Simulation summary

Hole transport in cubic SnRhTa (F-43m) was studied in r2SCAN + spin-orbit coupling (remark: The undoped crystal's own electrons and holes change the coefficient by 10 μV/K or more up to 10¹⁸ per cm³ at 900 K, and the second set's often at heavier doping and lower temperature too. Those values hang on the gap, and on giving electrons and holes the same relaxation time. HSE06 gives these bands a gap of 1.45 eV), where its thermoelectric power at 900 K and a carrier density of 1e+18 cm⁻³ equals 621 μV/K, its thermoelectric power at 900 K and a carrier density of 1e+19 cm⁻³ equals 668 μV/K, its thermoelectric power at 900 K and a carrier density of 1e+20 cm⁻³ equals 474 μV/K and its thermoelectric power at 900 K and a carrier density of 1e+21 cm⁻³ equals 282 μV/K.

MnS2O6F2 (P-3) was studied in r2SCAN+U+rVV10, where its average on-site force constant of Mn equals 146 N/m, its average on-site force constant of S equals 1315 N/m, its average on-site force constant of O equals 408 N/m and its average on-site force constant of F equals 224 N/m.

orthorhombic RhSc3C4 (Immm) was studied in r²SCAN, where its per cent change in a-axis length for a unit-cell volume change of 1 per cent equals 0.47, its per cent change in b-axis length for a unit-cell volume change of 1 per cent equals 0.22 and its axial strain εc (%) at a volume strain of 1% equals 0.31.

Within r²SCAN, tetragonal RhBa2O3F (P4/nmm) is found to have an rms displacement of F along c at 298 K of 0.133 Å and an rms displacement of F perpendicular to c at 298 K of 0.130 Å.

Within r²SCAN, cubic Ga6MnSm2 (Fm-3m) is found to have a one-dimensional rms displacement of Sm atoms at 0 K of 0.034 Å, a one-dimensional rms displacement of Mn atoms at 0 K of 0.043 Å and a one-dimensional rms displacement of Ga atoms at 0 K of 0.043 Å.

rhombohedral TiFe3Bi3BaO12 (R3) was studied in r2SCAN+U and HSE06, where its static dielectric constant κ equals 43. As measured, Bi0.75Ba0.25Fe0.75Ti0.25O3 (alloy) has a static permittivity of 557 (ceramic, doped with 0.1 wt% MnO2).

trigonal ordered ZnSe0.5S0.5 (P3m1) was studied in r²SCAN, where its orientation-averaged linear CTE (1000 K) equals 8.6 ppm/°C and its orientation-averaged linear CTE (1300 K) equals 8.6 ppm/°C.

Within r2SCAN+U, Fe3(BO3)2 (Pnnm) is found to have a √⟨u_a²⟩ of O at 298 K of 0.074 Å, an rms displacement u_rms of O along [010] at T = 298 K of 0.088 Å and an rms displacement of O along c at 298 K of 0.079 Å.

rhombohedral HoNaSe2 (R-3m) was studied in r2SCAN+rVV10, where its first moment of the normalized sodium partial phonon density of states equals 150 cm-1, its first moment of the normalized holmium partial phonon density of states equals 104 cm-1 and its first moment of the normalized selenium partial phonon density of states equals 139 cm-1.

Within r²SCAN, CrB-type VB is found to have a (1/ρ)(dρ/dT) at 300 K of 0.49 % per K, a volume resistivity at 77 K of 0.36 micro-ohm cm, an electrical resistivity ρ at 300 K of a 8 nm wire oriented along the most favourable of the three axes of 22 micro-ohm cm, a current-weighted MFP at 300 K of 15 nm, a Drude scattering time τ at 300 K of 28 fs and a carrier thermal conductivity at 300 K according to the Wiedemann–Franz law of 73 W/m·K.

Within r²SCAN, cubic Al2Ni6Y3 (Im-3m) is found to have an electrical resistivity at 300 K of 61 micro-ohm cm.

Within r2SCAN + spin-orbit coupling, hole transport in orthorhombic SnSrOTe (Pnma) is found to have a maximum power factor per unit relaxation time (PF/τ) at 300 K of 5.1 ×10¹⁰ W/(m K² s), a maximum power factor per unit relaxation time (PF/τ) at 600 K of 14 ×10¹⁰ W/(m K² s) and a maximum power factor per unit relaxation time (PF/τ) at 900 K of 25 ×10¹⁰ W/(m K² s).